When a neutral Pt-site vacancy in Y₂Pt₂In₃ in C2/m (28-atom supercell) is calculated with HSE06 hybrid DFT, the DOS within ~0.4 eV of EF is 0.513 states/eV per atom.

When the (010) surface of YNiZn3 in P21/m (4.0 Å film) is calculated with DFT-LDA (remark: doubtful: it includes the strain energy of another functional's geometry), the surface energy γ is 1.43 J/m^2.

When Li₂TlCl₃ in P-4m2 is calculated with HSE06 hybrid DFT, the hole effective mass (harmonic mean over directions) is 1.698 m_0, the arithmetic mean of the Voigt and Reuss shear moduli is 9.30 GPa, the VRH-averaged elastic modulus E is 24.77 GPa, the elastic modulus C11 is 42.60 GPa, the elastic modulus C12 is 11.23 GPa and the elastic modulus C13 is 19.13 GPa.

When As substituting for Sn in SnGe5 in Cm (1 in 6) is calculated with DFT-LDA, the theoretical gap between the highest occupied and lowest unoccupied levels is 0.000 eV.

We ran PET-OMat-S (machine-learned potential) on TaFeIr₆ in Pmma (remark: not the ground state) and found that its arithmetic mean of the Voigt and Reuss shear moduli is 165.7 GPa, its VRH-averaged elastic modulus E is 416.8 GPa, its Γ-point frequency of the computational cell's topmost phonon branch is 210.4 1/cm, its ν (Hill average) is 0.258, its aggregate compressional wave velocity VP is 5.072 km/s and its S-wave velocity of the polycrystalline material is 2.897 km/s.

We ran MS1 on La₂Y₄Sn₃O₂ in I4/mmm (remark: doubtful: it includes the strain energy of another functional's geometry) and found that its formation energy from the elements is -1.66 eV/atom.

We ran MGGAC on the (1 0 0) Np₂Pd₂In surface in P4/mbm (t_film = 7.5 Å) (remark: not the ground state) and found that its magnetic moment is 1.73 μB/atom.

When the (3 1 1) L12 YbAl₃ surface (t_film = 7.6 Å) is calculated with HSE06 hybrid DFT, the DOS within ~0.2 eV of EF is 0.341 states/eV per atom.

We ran r2SCAN meta-GGA on the (1 0 0) SrHN surface in Cmcm (t_film = 12.9 Å) and found that its electron affinity is 1.09 eV.

When Ti₄NO in I4₁md is calculated with SevenNet-0 (machine-learned potential), the V/N is 12.5 Å³ per atom.

We ran MACE-MPA-0 (machine-learned potential) on the (100) surface of Ir4Pt5 in I4/mmm (8.2 Å film) and found that its surface energy γ is 2.17 J/m^2.

When IrGaO₄ in I4₁md is calculated with DFT (PBEsol), the formation energy from the elements is -1.28 eV/atom.

We ran r2SCAN meta-GGA on a neutral K vacancy (site 2 of 2) in K2SrThS4 in P2/m (48-atom cell, from the pure elements) and found that its energy of formation is 4.27 eV.

When a neutral Ga-on-Fe antisite defect (14-fold site) in Fe₈Ga in I4/mmm (27-atom supercell) is calculated with r2SCAN meta-GGA, the maximum host-atom displacement is 0.046 Å.

When TiAlBr₅Cl in P1 is calculated with HSE06 hybrid DFT, the theoretical E_gap is 2.13 eV.

When WMo₂Te₆ in P-6m2 is calculated with r2SCAN meta-GGA, the theoretical width of the largest electronic gap close to EF is 0.964 eV and the theoretical gap between the highest occupied and lowest unoccupied levels is 0.964 eV.